When CH adsorbed on Ru(0001) with an I precoverage of 5.9 nm⁻² (slab area 1.02 × 10⁻¹⁴ cm² per cell) is calculated with rev-vdW-DF2, the d(C_ads–Ru_surf), shortest is 1.97 Å and the r(C–H) within the adsorbate is 1.10 Å.